DFT results

According to r²SCAN+rVV10//rev-vdW-DF2, the reaction MoO2F2* → MoOF2* + O* on Mo(110) precovered with 10.7 CO per nm² (1.12 nm² cell) (remark: the same calculation in rev-vdW-DF2 missed its lab check on clean surfaces' barriers; the layer rearranges into a higher form than its reference, and a lower one may exist; any barrier to entering the layer is left out) has an energy of the transition state relative to the gas-phase reactant of -1.90 eV.